Simulation summary

Compound & Symmetry & System & Theory & Result \\
\hline
magnesium oxide (MgO) & Fm-3m, #225 & O self-interstitial, +1 charge state, S = 1/2, approximate C2h symmetry & DD-PBE0 on HSE06 geometries & spin population summed over all Mg atoms -0.01 electrons; spin population summed over all O atoms 1.01 electrons \\
α-quartz silica & - & N–Mg defect pair (N_O–Mg_Si), Q = -1, S = 1, ~C1 & HSE06 hybrid DFT & spin population summed over all Mg atoms 0.00 electrons; spin population summed over all N atoms 1.82 electrons; spin population summed over all O atoms 0.16 electrons; spin population summed over all Si atoms 0.03 electrons \\
zincite (zinc oxide) & - & vacancy–Mg defect pair (Vac_Zn–Mg_Zn), Q = 0, S = 1, ~C1 & DD-PBE0 on HSE06 geometries & spin population summed over all Mg atoms 0.00 electrons; spin population summed over all O atoms 1.96 electrons; spin population summed over all Zn atoms 0.04 electrons \\